Computed values

We ran transition-state theory on RPBE//r²SCAN+rVV10 on the reaction O-Hf(C5H5)(NMe2)2* + O3 → O-Hf(C5H5)(NMe2)(NMeCH2-OOOH)* (oxidant's insertion; following O-H* + HfCp(NMe2)3 → O-Hf(C5H5)(NMe2)2* + HNMe2; the grafted Hf is bonded to two O of the surface) on hydroxylated monoclinic HfO2(-111), with 2.3 terminal OH and 2.3 bridging OH per nm² (1.31 nm² cell) (remark: not checked against measurements; a barrierless path may exist; a higher saddle may lie on the way; one determinant describes ozone poorly) and found that its log10 of the rate in s⁻¹ per unoccupied site for gas-phase reactant at 1 Torr crossing the barrier at 200 °C is -0.1, its log10 of the rate in s⁻¹ per unoccupied site for gas-phase reactant at 1 Torr crossing the barrier at 300 °C is 0.4 and its log10 of the rate in s⁻¹ per unoccupied site for gas-phase reactant at 1 Torr crossing the barrier at 400 °C is 0.8. We ran transition-state theory on ωB97M-V//r²SCAN+rVV10 on the etch step (*O)3SiF + H2O(g) → (*O)2SiF(OH) + *OH (H2O breaking the Si-O back bond) on hydroxylated α-cristobalite SiO₂(101) surface with a single-silanol density of 4.9 OH/nm² (1.63 nm^2 surface supercell) (remark: r2SCAN+rVV10 missed its lab check on barriers; a higher saddle may lie on the way) and found that its base-10 logarithm of the forward rate per unoccupied site in s⁻¹, from the gas at 1 Torr, 25 °C is -16.7, its base-10 logarithm of the forward rate per unoccupied site in s⁻¹, from the gas at 1 Torr, 250 °C is -8.7, its base-10 logarithm of the forward rate per unoccupied site in s⁻¹, from the gas at 1 Torr, 600 °C is -4.2, its log10 of the first-order rate constant in s⁻¹ for reaction of the adsorbed reactant at 25 °C is -15.8, its log10 of the first-order rate constant in s⁻¹ for reaction of the adsorbed reactant at 250 °C is -3.8 and its log10 of the first-order rate constant in s⁻¹ for reaction of the adsorbed reactant at 600 °C is 2.6. When the reaction Si3H8(g) + H* → Si2H5* + SiH4(g) (exchange with a surface group; the molecule's Si atom gives one of its own H atoms to the leaving group, and takes the surface's) at a surface Ge atom on H-covered Ge(111) (1.25 nm² cell) is calculated with transition-state theory on RPBE//r²SCAN+rVV10 (remark: not checked against measurements), the log10 of the rate in s⁻¹ per unoccupied site for gas-phase reactant at 1 Torr crossing the barrier at 300 °C is -17.0, the log10 of the rate in s⁻¹ per unoccupied site for gas-phase reactant at 1 Torr crossing the barrier at 400 °C is -14.2 and the log10 of the rate in s⁻¹ per unoccupied site for gas-phase reactant at 1 Torr crossing the barrier at 500 °C is -12.2. We ran transition-state theory on r²SCAN+rVV10 on the reaction Si3H8(g) → Si2H5* + SiH3* (dissociative adsorption) at two neighbouring atoms of a step's edge (bare Si and bare Si) on otherwise H-terminated Si(001)-(2×1) with nonrebonded SB steps (periodic surface cell, 4.73 nm²) (remark: this method missed its lab check on barriers; a spin crossing wasn't calculated) and found that its log10 of the rate in s⁻¹ per unoccupied site for gas-phase reactant at 1 Torr crossing the barrier at 400 °C is -1.1, its log10 of the rate in s⁻¹ per unoccupied site for gas-phase reactant at 1 Torr crossing the barrier at 600 °C is -0.7, its log10 of the rate in s⁻¹ per unoccupied site for gas-phase reactant at 1 Torr crossing the barrier at 800 °C is -0.4, its log10 of the rate in s⁻¹ per unoccupied site for gas-phase reactant at 1 Torr crossing the barrier at 1000 °C is -0.2, its log₁₀ of the first-order rate constant for reaction from the adsorbed state, in s⁻¹, at 400 °C is 7.6 and its log₁₀ of the first-order rate constant for reaction from the adsorbed state, in s⁻¹, at 600 °C is 8.5. We ran transition-state theory on r²SCAN+rVV10 on the etch step (*Ge)GeF3 + HF(g) → *GeH + GeF4(g) (HF breaking the last Ge-Ge back bond; once the site has reacted with 2 HF) on Si₀.₅Ge₀.₅(100)(2×1) with one H per dimer atom (1.22 nm^2 surface supercell) (remark: this method missed its lab check on barriers; a lower path may exist; one random arrangement of the alloy) and found that its base-10 logarithm of the forward rate per unoccupied site in s⁻¹, from the gas at 1 Torr, 25 °C is -23.4, its base-10 logarithm of the forward rate per unoccupied site in s⁻¹, from the gas at 1 Torr, 250 °C is -12.3, its base-10 logarithm of the forward rate per unoccupied site in s⁻¹, from the gas at 1 Torr, 600 °C is -6.2, its log10 of the first-order rate constant in s⁻¹ for reaction of the adsorbed reactant at 25 °C is -20.5, its log10 of the first-order rate constant in s⁻¹ for reaction of the adsorbed reactant at 250 °C is -6.5 and its log10 of the first-order rate constant in s⁻¹ for reaction of the adsorbed reactant at 600 °C is 0.9. We ran transition-state theory on ωB97M-V//r²SCAN+rVV10 with a CCSD(T) cluster correction on the reaction H(g) + Cl* → HCl(g) (abstraction by a radical) at a surface C atom at a step's edge on otherwise H-covered 4H-SiC(0001) with bilayer steps (a neighbouring C bears H, 2.62 nm² cell) (remark: r2SCAN+rVV10 missed its lab check on barriers) and found that its log10 of the rate in s⁻¹ per unoccupied site for gas-phase reactant at 1 Torr crossing the barrier at 1100 °C is 5.3 and its log10 of the rate in s⁻¹ per unoccupied site for gas-phase reactant at 1 Torr crossing the barrier at 1350 °C is 5.4. When the reaction SiH4(g) + H* → SiH3* + H2(g) (exchange with a surface group; the molecule's H atom bonds to the surface group's H atom, and the rest of the molecule stays on the surface) at a surface P atom on H-passivated GaP(001) with a 2×2 reconstruction (one H atom per surface dimer, 1.18 nm² supercell) is calculated with transition-state theory on r²SCAN+rVV10 (remark: not checked against measurements), the log10 of the rate in s⁻¹ per unoccupied site for gas-phase reactant at 1 Torr crossing the barrier at 400 °C is -5.8, the log10 of the rate in s⁻¹ per unoccupied site for gas-phase reactant at 1 Torr crossing the barrier at 550 °C is -4.1, the log10 of the rate in s⁻¹ per unoccupied site for gas-phase reactant at 1 Torr crossing the barrier at 700 °C is -2.9 and the log₁₀ of the first-order rate constant for reaction from the adsorbed state, in s⁻¹, at 400 °C is 1.5. When the etch step (*N)2SiF2 + FNO(g) → (*N)SiF3 + *N(NO) (FNO breaking the Si-N back bond; once the site has reacted with 1 HF; the site also has a dative bond to *NH2) on β-Si₃N₄(0001) surface with 6.0 NH₂ and 6.0 NH groups per nm² (1.50 nm^2 surface supercell) is calculated with transition-state theory on RPBE//r²SCAN+rVV10 (remark: r2SCAN+rVV10 missed its lab check on barriers; a lower path may exist), the base-10 logarithm of the forward rate per unoccupied site in s⁻¹, from the gas at 1 Torr, 25 °C is -22.8, the base-10 logarithm of the forward rate per unoccupied site in s⁻¹, from the gas at 1 Torr, 250 °C is -13.1 and the base-10 logarithm of the forward rate per unoccupied site in s⁻¹, from the gas at 1 Torr, 600 °C is -7.7. When the ligand transfer F* + SiHCl(CH3)2 → H* + SiFCl(CH3)2, which hands H to the added Al atom (originally bonded to 5 F) on α-AlF₃ (011̄2) surface with one additional AlF₃ unit on it (1.92 nm^2 surface supercell) is calculated with transition-state theory on r²SCAN+rVV10 (remark: this method missed its lab check on barriers; a lower path may exist; the barrier may be largely the molecule's release from another site), the base-10 logarithm of the forward rate per unoccupied site in s⁻¹, from the gas at 1 Torr, 150 °C is -11.7, the base-10 logarithm of the forward rate per unoccupied site in s⁻¹, from the gas at 1 Torr, 250 °C is -9.4, the base-10 logarithm of the forward rate per unoccupied site in s⁻¹, from the gas at 1 Torr, 350 °C is -7.9, the log10 of the first-order rate constant in s⁻¹ for reaction of the adsorbed reactant at 150 °C is -11.3, the log10 of the first-order rate constant in s⁻¹ for reaction of the adsorbed reactant at 250 °C is -6.8 and the log10 of the first-order rate constant in s⁻¹ for reaction of the adsorbed reactant at 350 °C is -3.8.